cubic BiK3, -1% uniaxial strain along [110] | DFT (PBEsol) | calculated VBM–CBM gap: 0.25 eV
Pb2RbCsCl6 in P4/mmm, No. 123 | DFT (PBE) | calculated VBM–CBM gap: 1.96 eV